{"formula": "langasite-type Sr3Fe3Si2SbO14", "case": "uud state", "xc": "r²SCAN", "magnetic moment [μB/atom]": 0.22}
{"formula": "SrB2MnO6", "sg": "R-3, #148", "case": "uud state", "xc": "HSE06", "magnetic moment [μB/atom]": 0.10}